BrIn2N (R3m); GGA-PBEsol (remark: doubtful); hole mass (harmonic mean over directions): 0.288 m_e
Mg3Zn2Cd3Te8 (Pm); GGA-PBEsol; hole mass (harmonic mean over directions): 0.260 m_e
Zn2HfSnO6 (R3); GGA-PBEsol; lowest optical phonon at the zone centre (negative if imaginary): 82.21 cm⁻¹
tetragonal AsCuMn, ε_biax = -3% in the (001) plane; GGA-PBE; strain normal to the (001) plane: 2.160 %
HfNb2Si4W (Pm); PET-OMat-S (machine-learned potential); formation energy: -0.48 eV/atom
stishovite (O2Si); WC (remark: doubtful: it includes the strain energy of another functional's geometry); energy relative to the C2/c structure: 72.27 meV/atom
N3W2Zr (I4/mmm); r²SCAN; lattice constant a: 3.118 Å; lattice constant c: 13.23 Å; density: 12.94 g/cm³; mean distance to the nearest neighbour: 2.139 Å
ordered CdSe0.75Te0.25 (P3m1), under uniaxial strain of +1.5% in the [0001] direction; GGA-PBEsol; volume: 29.7 Å³/atom
CuGeSb2Te5 (P3m1), under uniaxial strain of -1.5% in the [1-100] direction; rev-vdW-DF2; mean transverse strain: 0.589 %
Al2In3N6Sc (Cm); PET-OMAD-S (machine-learned potential); lowest optical phonon at the zone centre (negative if imaginary): 87.10 cm⁻¹
CGe2Si (R3m); GGA-PBEsol; volume: 15.4 Å³/atom
Zn2SeTe (P-4m2), +2% uniaxial strain along [110], other dimensions held; GGA-PBE; computed smallest direct gap: 0.776 eV [measured: unstrained ZnSe0.5Te0.5 (alloy, F-43m): band gap = 2.12 eV]
CdFHO (P63mc); HSE06@PBE; computed band gap: 3.82 eV
Co3Ni5Si8 (Pm), under uniaxial strain of +2% in the [001] direction; GGA-PBE; density of states within about 0.4 eV of the Fermi level: 0.352 states/eV per atom; energy relative to the unstrained cell: 2.168 meV/atom; uniaxial stress, positive in tension: 3.259 GPa
As3GaIn2 (I-4m2), ε_biax = -2.4% in the (001) plane; HSE; computed smallest direct gap: 0.413 eV
AgCl6CsGe2 (P4/mmm); GGA-PBEsol; density: 3.687 g/cm³; mean distance to the nearest neighbour: 2.739 Å; lattice constant a: 5.122 Å; lattice constant c: 10.28 Å; mean distance from the Ag site to its 12 nearest neighbours: 3.496 Å